Simulation summary

crystal, space group, system, theory, result, measured
ScGa3B4O12, R32, -, MACE-MPA-0 (machine-learned potential), Voigt–Reuss–Hill shear modulus 65.15 GPa; Young's modulus E in the Hill approximation 173.7 GPa; C11 350.0 GPa; C12 179.9 GPa; C13 82.71 GPa; C33 234.8 GPa, -
B2 CoAl, Pm-3m, -, PET-OMat-S (machine-learned potential), Voigt–Reuss–Hill shear modulus 101.8 GPa; Young's modulus E in the Hill approximation 256.1 GPa; C11 260.2 GPa; C12 133.9 GPa; C44 140.2 GPa, "Young's modulus = 300 GPa (B2, 250 K)"
HfSiV, F-43m, -, PET-OMat-S (machine-learned potential), Voigt–Reuss–Hill shear modulus 14.04 GPa; Young's modulus E in the Hill approximation 39.78 GPa; C11 91.94 GPa; C12 73.64 GPa; C44 18.71 GPa; Voigt-Reuss-Hill Poisson ratio ν_VRH 0.417, -
Co6MoNb, P-6m2, -, PET-OMat-S (machine-learned potential), Voigt–Reuss–Hill shear modulus 113.9 GPa; Young's modulus E in the Hill approximation 291.9 GPa; C11 388.2 GPa; C12 169.3 GPa; C13 118.9 GPa; C33 415.4 GPa, -
Hf2N7W5, C2/m, -, PET-OMAD-S (machine-learned potential), Voigt–Reuss–Hill shear modulus 109.1 GPa; Young's modulus E in the Hill approximation 292.5 GPa, -
MgZn5S6, R3, -, SevenNet-0 (machine-learned potential), Voigt–Reuss–Hill shear modulus 27.89 GPa; Young's modulus E in the Hill approximation 73.44 GPa; C11 107.9 GPa; C12 52.21 GPa; C13 42.56 GPa; C33 111.1 GPa, -
ordered PbBr0.5I1.5, P3m1, -, SevenNet-l3i5+D3(BJ) (machine-learned potential), Voigt–Reuss–Hill shear modulus 5.36 GPa; Young's modulus E in the Hill approximation 14.11 GPa; C11 23.28 GPa; C12 10.67 GPa; C13 8.40 GPa; C33 15.88 GPa, -
LiO6PTe, Imma, -, MACE-MPA-0 (machine-learned potential), Voigt–Reuss–Hill shear modulus 93.58 GPa; Young's modulus E in the Hill approximation 227.8 GPa; Voigt-Reuss-Hill Poisson ratio ν_VRH 0.217; polycrystalline longitudinal elastic wave velocity v_l 8.005 km/s; S-wave velocity of the polycrystalline material 4.812 km/s; Θ_D (elastic) 693.3 K, -
As2B4NP, R3m, -, GFN1-xTB (tight binding), Voigt–Reuss–Hill shear modulus 100.9 GPa; Young's modulus E in the Hill approximation 256.4 GPa; C11 296.9 GPa; C12 162.3 GPa; C13 81.85 GPa; C33 436.4 GPa, -
2H-silicon carbide, P6_3mc, input structure: wurtzite (B4), Vashishta (force field), Voigt–Reuss–Hill shear modulus 126.1 GPa; Young's modulus E in the Hill approximation 321.2 GPa, "SiC (phase not stated): Young's modulus = 410 GPa (ceramic, 293 K); SiC (α, P63mc): shear modulus = 197 GPa"
Cd2IP, R-3m, -, MACE-MPA-0 (machine-learned potential), Voigt–Reuss–Hill shear modulus 13.12 GPa; Young's modulus E in the Hill approximation 35.94 GPa; C11 74.13 GPa; C12 35.89 GPa; C13 30.36 GPa; C33 74.44 GPa, -
Cd4SSeTe2, P3m1, -, DFT (PBE), Voigt–Reuss–Hill shear modulus 13.81 GPa; Young's modulus E in the Hill approximation 37.21 GPa; C11 59.87 GPa; C12 32.70 GPa; C13 28.01 GPa; C33 69.07 GPa, -